First-principles data

ordered Mo0.75W0.25S2 (P-6m2) by GFN1-xTB (tight binding) (remark: doubtful: it relaxed to a cell whose proportions differ from the given one's by over 8%) → conduction-band effective mass 0.90 m_e
MoSSe (P-3m1), uniaxial strain ε = +1.5% along [0001] by PBE+D3(BJ) → average Poisson strain -0.063 %
CaNi2Ge2 (I4/mmm) by PBEsol → a-axis length 4.029 angstrom, lattice constant c 9.919 angstrom, D_calc 6.243 g/cm³, average nearest-neighbor distance 2.494 angstrom
rock salt lanthanum arsenide (Fm-3m) by PET-OMAD-S (machine-learned potential) (remark: without LO-TO splitting) → highest Γ-point phonon frequency 110 cm-1
ruthenium metal (Ru), ε_biax = +0.75% in the (10-10) plane by PBE → calculated energy band gap 0.00 eV [measured: unstrained Ru (hexagonal, P63/mmc): band gap = 0 eV (a metal, no gap)]
magnesium metasilicate (MgSiO3) (Cm), at a pressure of 10 GPa by r²SCAN (remark: doubtful) → mh* (harmonic average over directions) 1.667 m_e
Fe3RhN (Pm-3m) by LDA → cell volume per atom 10.1 Å³/atom
ordered LiTa0.5Nb0.5O3 (R3), ε_biax = +0.75% in the (0001) plane by PBE → ΔE vs. the undeformed cell 0.572 meV per atom, average in-plane stress (σxx + σyy)/2 (tensile > 0) 1.586 GPa